crystal	symmetry	theory	result
Sr2SiSe2S2	P21/m	r2SCAN+rVV10	Sr-projected mean phonon frequency 103 cm⁻¹; Si-projected mean phonon frequency 389 cm⁻¹; Se-projected mean phonon frequency 122 cm⁻¹; S-projected mean phonon frequency 246 cm⁻¹
BaCa2Zr2O7	Imm2	r²SCAN	Ba-projected mean phonon frequency 80 cm⁻¹; Ca-projected mean phonon frequency 263 cm⁻¹; Zr-projected mean phonon frequency 211 cm⁻¹; O-projected mean phonon frequency 376 cm⁻¹
CaPdTeO6	P-31c	r²SCAN	Ca-projected mean phonon frequency 203 cm⁻¹; Pd-projected mean phonon frequency 274 cm⁻¹; Te-projected mean phonon frequency 250 cm⁻¹; O-projected mean phonon frequency 472 cm⁻¹
BiSnSbO6	P-31c	r²SCAN	Bi-projected mean phonon frequency 91 cm⁻¹; Sn-projected mean phonon frequency 210 cm⁻¹; Sb-projected mean phonon frequency 237 cm⁻¹; O-projected mean phonon frequency 436 cm⁻¹
Sc2AlMoO6	R3	r2SCAN+U	Sc-projected mean phonon frequency 284 cm⁻¹; Al-projected mean phonon frequency 389 cm⁻¹; Mo-projected mean phonon frequency 232 cm⁻¹; O-projected mean phonon frequency 456 cm⁻¹
cotunnite-type MnF2	-	r2SCAN+U	Mn-projected mean phonon frequency 183 cm⁻¹; F-projected mean phonon frequency 277 cm⁻¹
CrVMo2O6	R3	r2SCAN+U	Cr-projected mean phonon frequency 296 cm⁻¹; V-projected mean phonon frequency 275 cm⁻¹; Mo-projected mean phonon frequency 225 cm⁻¹; O-projected mean phonon frequency 459 cm⁻¹
AgIn5Se8	P-42m	r2SCAN+rVV10	Ag-projected mean phonon frequency 73 cm⁻¹; In-projected mean phonon frequency 122 cm⁻¹; Se-projected mean phonon frequency 143 cm⁻¹
FePtSbO6	P-31c	r2SCAN+U	Fe-projected mean phonon frequency 216 cm⁻¹; Pt-projected mean phonon frequency 206 cm⁻¹; Sb-projected mean phonon frequency 235 cm⁻¹; O-projected mean phonon frequency 487 cm⁻¹
BaCaAgBi	F-43m	r2SCAN+rVV10	Ba-projected mean phonon frequency 85 cm⁻¹; Ca-projected mean phonon frequency 120 cm⁻¹; Ag-projected mean phonon frequency 49 cm⁻¹; Bi-projected mean phonon frequency 66 cm⁻¹
AuAsO3	C2/m	r²SCAN	arithmetic mean of the phonon frequencies 385 cm⁻¹; Debye temperature Θ_D based on the mean phonon frequency ⟨ω⟩ 738 K; largest gap in the vibrational density of states (VDOS) 0 cm⁻¹; vibrational energy at 0 K 71.5 meV atom⁻¹; constant-volume specific heat capacity at 298 K 0.285 J g⁻¹ K⁻¹
CaPtGeO6	P-31c	r²SCAN	arithmetic mean of the phonon frequencies 376 cm⁻¹; Debye temperature Θ_D based on the mean phonon frequency ⟨ω⟩ 722 K; largest gap in the vibrational density of states (VDOS) 98 cm⁻¹; vibrational energy at 0 K 70.0 meV atom⁻¹; constant-volume specific heat capacity at 298 K 0.414 J g⁻¹ K⁻¹
Sb2Te2S	R-3m	r2SCAN+rVV10	arithmetic mean of the phonon frequencies 105 cm⁻¹; Debye temperature Θ_D based on the mean phonon frequency ⟨ω⟩ 202 K; largest gap in the vibrational density of states (VDOS) 0 cm⁻¹; vibrational energy at 0 K 19.5 meV atom⁻¹; constant-volume specific heat capacity at 298 K 0.229 J g⁻¹ K⁻¹
NaYO2	C2/c	r²SCAN	Na-projected mean phonon frequency 201 cm⁻¹; Y-projected mean phonon frequency 198 cm⁻¹; O-projected mean phonon frequency 374 cm⁻¹
Ta5B6	Cmmm	r²SCAN	Ta-projected mean phonon frequency 173 cm⁻¹; B-projected mean phonon frequency 592 cm⁻¹
ScAl(BO3)2	R-3	r²SCAN	Sc-projected mean phonon frequency 264 cm⁻¹; Al-projected mean phonon frequency 403 cm⁻¹; B-projected mean phonon frequency 908 cm⁻¹; O-projected mean phonon frequency 545 cm⁻¹